At the optB88-vdW//rev-vdW-DF2 level, the reaction AlCl3* → AlCl2* + Cl* on Al-terminated Al3Ta(110) precovered with 8.6 CH3O per nm² (1.4 nm² cell) (remark: the same calculation in rev-vdW-DF2 missed its lab check on clean surfaces' barriers; the saddle has no imaginary mode on a rigid slab; the surface itself rearranges; counts from the reactant's rearranged layer; the top may be too high, as its layer is in a higher form than the reactant's; it binds differently on the clean surface) shows an energy of the transition state less that on the clean surface, both relative to the gas of 2.80 eV.

According to HSE06 on r²SCAN geometries, an O atom (bonded to 2 In and 1 Ga; 3.75 Å from the defect) at interstitial H (charge +1; as a hydroxyl; nearest metals Ga at 2.2 Å, Ga at 2.5 Å, In at 2.7 Å, In at 2.8 Å and Ga at 2.8 Å) in amorphous In-Ga oxide (In:Ga = 2:1) (remark: such values missed their lab check; a learned potential made the glass) has a quadrupole coupling C_Q of ¹⁷O of 5.33 MHz.

According to PBEsol ΔSCF on r²SCAN+rVV10 geometries, a Ti atom (bonded to 4 F, and to N of the surface) of intact adsorbed TiF4 on clean TiN(100) (adsorbed at an areal density of 0.86/nm²) (remark: not checked against measurements; less sure for a transition metal in a compound) has a core-level Ti 2p3/2 binding-energy shift (relative to Ti bonded to 4 F in gaseous TiF4, after adding the adsorbate-free surface's work function) of -8.62 eV.

At the r2SCAN level, a substitutional Mn impurity at the Sr site in ferroelectric strontium bismuth tantalate shows a distance from the Mn atom to its nearest neighbour, O (charge +1) of 1.95 Å and a displacement of the Mn atom from the lattice site (charge +1) of 0.96 Å.

According to RPBE ΔSCF on r²SCAN+rVV10 geometries, an N atom (bonded to 2 C and Si) of intact adsorbed SiH3(NEt2) on Ir(111)-(2×2)-O (θ = 1/4, fcc sites) (adsorbed at an areal density of 0.98/nm²) (remark: not checked against measurements; at best metastable, as a reacted form is lower) has a core-level N 1s binding-energy shift (relative to N bonded to 2 C and Si in gaseous SiH3(NEt2), after adding the adsorbate-free surface's work function) of -0.22 eV.

At the r²SCAN molecular dynamics level, the recoil ejection of HCl from the surface of hydroxylated monoclinic HfO2(-111) surface (terminal OH 2.3 nm⁻², bridging OH 2.3 nm⁻²) after adding HCl at 6.1 nm⁻² (centre-of-mass kick of 0.3374 eV on HCl away from the surface along its normal, no covalent bonding to the surface, Cl uppermost, 1.31 nm² cell, 0 K, single run) shows a gain in potential energy (at 40.3 fs) of 0.06 eV, a gain in potential energy (at 85.3 fs) of 0.15 eV and a gain in potential energy (at 142.3 fs) of 0.21 eV.

According to RPBE//rev-vdW-DF2, RuOF4 adsorbed on Ru(0001) precovered with 15.7 Zn per nm² (1.02 nm² cell) (remark: the same calculation in rev-vdW-DF2 missed its lab check on clean surfaces; an adsorbed state may be short-lived) has an adsorption energy (negative if bound) of -1.64 eV.

According to HSE06, an As vacancy in the interfacial region between Al2O3 and the In-terminated InAs(001) substrate (2.0 Å into the InAs from interface 1, the upper cation-terminated (001) face of InAs against Al2O3, at a site bonded to 4 In, Fermi level at the VBM of InAs, against grey As) (remark: one site in one model; includes a wider rearrangement of the stack; the defect moves or rebonds away from this site; a charge may be bound only by the small cell; not checked against measurements) has a formation energy (charge 0) of 1.86 eV.

At the HSE06 level, a defect pair of a vacancy on the P sublattice and an interstitial H atom in zinc-blende indium phosphide (charge +1, spin 1/2, about Cs symmetry, nucleus: P with 4 In at 2.54 to 2.56 Å, 2.56 Å from the atom with the most spin, mean of 2 alike) (remark: this charge is never the stable one; the isotropic part lacks core polarization) shows a principal ³¹P hyperfine value (smallest in size) of 102 MHz, a principal ³¹P hyperfine value (middle in size) of 105 MHz and a principal ³¹P hyperfine value (largest in size) of 171 MHz.

At the r2SCAN level, an interstitial Ir atom in alpha-alumina (most stable configuration of each charge state) (remark: the same atoms are lower as another defect; not checked against measurements) shows a transition level above valence band (+3/+2) of 3.37 eV, a pressure coefficient of the transition level's height above the valence band (+3/+2) of -5 meV/GPa and a pressure coefficient of the transition level's depth below the conduction band (+3/+2) of 55 meV/GPa.

At the harmonic transition-state theory on r²SCAN+rVV10//rev-vdW-DF2 level, the decomposition of adsorbed Al(acac) to adsorbed Al and adsorbed acac on the (111) surface of platinum (acac: acetylacetonate) (remark: the same calculation in rev-vdW-DF2 missed its lab check on barriers) shows a log10 of the forward rate constant in s⁻¹ (200 °C) of -13.0, a log10 of the forward rate constant in s⁻¹ (300 °C) of -8.5, a log10 of the forward rate constant in s⁻¹ (400 °C) of -5.4 and a log10 of the backward rate constant in s⁻¹ (300 °C, per site at unit coverages) of 10.5.

At the ωB97X-D3(BJ) level, the gas-phase oxidative addition Rh(Me-amd)(CO)2 + CH4 → RhH(Me-amd)(CH3)(CO)2 (Me-amd: N,N'-dimethylacetamidinate) shows an activation entropy at 298 K and 1 bar (from separated reactants, singlet path) of -129.9 J/(mol K) and a zero-point contribution to the activation enthalpy (from separated reactants, singlet path) of -4.2 kJ/mol.

At the PBEsol on rescaled r²SCAN geometries level, the H-O pair (interstitial H and interstitial O) in RuAl in Pm-3m (CsCl type structure, 108-site supercell, 2.42 Å apart, sharing no host neighbours, H beside 2 Ru and 2 Al, O beside 2 Al and 2 Ru) (remark: not checked against measurements) shows a binding energy (positive if they attract) of -0.211 eV.

According to rev-vdW-DF2//r²SCAN+rVV10, the etch step (*Ge)2GeF2 → the surface without it + GeF2(g) (GeF2 leaving; once the site has reacted with 1 F2) on Si0.5Ge0.5(100)-(2×1), with one F on each dimer atom (1.22 nm² cell) (remark: r2SCAN+rVV10 missed its lab check on barriers; one random arrangement of the alloy) has an activation barrier of 1.16 eV.

At the r²SCAN+rVV10 level, a 4-atom Bi cluster on bare GaN(10-10) (lowest flat-lying form) shows a shortest Bi-Bi distance within the cluster of 3.08 Å, a shortest distance to a surface N atom of 2.27 Å, a net Bader charge on the cluster of 1.12 e, a net Hirshfeld spin moment on the cluster of 0.0 μB and an adhesion energy against the free cluster frozen in this shape (positive if bound) of 8.08 eV.

At the LAK on r²SCAN geometries level, BAs (F-43m) with S on 3.12% of the As sites (1.1×10²¹ cm⁻³) (periodic array of neutral dopants, at the undoped r2SCAN lattice, no spin-orbit coupling) (remark: not checked against measurements) shows a dopant scattering potential for electrons (rms matrix element times cell volume, between states 0.66 Å⁻¹ apart and 0.01 eV from the band edge) of 22 eV Å³.

At the PW6B95-D3(BJ)//ωB97X-D3(BJ) level, the gas-phase ligand exchange MoO2I2 + Al(N(CH3)2)3 → MoO2(N(CH3)2)I + Al(N(CH3)2)2I (remark: not checked against measurements) shows a transition-state enthalpy at 298 K (relative to the separated reactants, singlet path, step 1 of 2) of -50.4 kJ/mol.

According to harmonic transition-state theory on rev-vdW-DF2, the reaction NiCp2* → Ni(Cp)* + (Cp)* on Ni/Si-terminated NiSi(111) precovered with 3.9 I per nm² (1.54 nm² cell) (remark: this method missed its lab check on clean surfaces' barriers; the layer rearranges into a higher form than its reference, and a lower one may exist; DFT didn't follow the whole path; may be too fast, as any rise to the separated fragments isn't counted) has a log10 of the forward rate constant in s⁻¹ (200 °C) of 0.2, a log10 of the forward rate constant in s⁻¹ (300 °C) of 2.4 and a log10 of the forward rate constant in s⁻¹ (400 °C) of 4.0.

According to transition-state theory on r²SCAN+rVV10, the reaction NH2* + H2O2 → OOH* + NH3 (surface group's replacement) on AlN(10-10) slab whose top Al atoms each carry one NH2 and whose top N atoms each carry one H (A_cell = 0.93 nm²) (remark: not checked against measurements; other bonds change too) has a log10 of the rate constant of crossing the barrier in s⁻¹ (from the adsorbed state, 300 °C) of 4.9 and a log10 of the rate constant of crossing the barrier in s⁻¹ (from the adsorbed state, 400 °C) of 5.9.

According to ωB97X-D3(BJ), the reactant complex of the gas-phase protolysis Sn(OH)Cl3 + H2O → Sn(OH)2Cl2 + HCl (singlet) has a H-Cl distance (bond that the reaction forms) of 2.76 Å and a H-Cl Mayer bond order (bond that the reaction forms) of 0.00.

At the G0W0@ωB97X-D3(BJ)//ωB97X-D3(BJ) level, gaseous GeOF (name: fluorooxogermanium) (remark: not checked against measurements) shows a binding energy of occupied level 7 (counted from the highest, with levels of like energy grouped) of 15.5 eV, a binding energy of occupied level 8 (counted from the highest, with levels of like energy grouped) of 15.6 eV, a binding energy of occupied level 9 (counted from the highest, with levels of like energy grouped) of 18.0 eV, a binding energy of occupied level 10 (counted from the highest, with levels of like energy grouped) of 18.5 eV, a binding energy of occupied level 11 (counted from the highest, with levels of like energy grouped) of 28.4 eV and a binding energy of occupied level 12 (counted from the highest, with levels of like energy grouped) of 29.9 eV.

According to RPBE//r²SCAN+rVV10, the reaction O-Si(NMe2)3* + NH3 → O-Si(NH2)(NMe2)2* + HNMe2 (co-reactant's ligand exchange; following O-H* + Si(NMe2)4 → O-Si(NMe2)3* + HNMe2; the grafted Si is bonded to one O of the surface) on α-cristobalite SiO2(101) with 4.9 single silanols per nm² (1.63 nm² cell) (remark: r2SCAN+rVV10 missed its lab check on barriers; a higher saddle may lie on the way) has an activation barrier (from the adsorbed state) of 1.81 eV, a transition-state energy (relative to the separated reactants) of 1.49 eV and a reverse barrier (from the adsorbed products) of 1.99 eV.

At the PBEsol + harmonic transition-state theory on rescaled r²SCAN geometries and vibrations level, F migration by the interstitial mechanism in NbB2 in P6/mmm (in the slowest direction, along [001]) (remark: not checked against measurements; the real crystal is probably full of vacancies, unlike this ideal one; most of the impurity would be trapped at vacancies, so a measured diffusivity would be lower) shows a log10 of the diffusivity in m²/s (100 °C) of -20.6, a log10 of the diffusivity in m²/s (400 °C) of -13.9, a log10 of the diffusivity in m²/s (800 °C) of -10.9, an activation energy of diffusion (Arrhenius slope at 400 °C) of 1.11 eV and a log10 of the diffusion prefactor D0 in m²/s (400 °C) of -5.7.

At the r²SCAN+rVV10 level, the reaction Al-O + H2 → Al-H + H-O of one molecule with one Al-O bond in a-Al3O3N (at one 1.79 Å bond picked as typical, with the attacked Al bonded to 2 O and 2 N, and the leaving O to 3 Al at angles of 119° and 139° to the bond, with the molecule beside it, before it reacts) (remark: a learned potential made the glass) shows a Bader charge of the attacked Al of 2.44 e, a Bader charge of the leaving O of -1.67 e, a Bader charge of the molecule's attacking H of -0.09 e and a Bader charge of the transferred H of 0.03 e.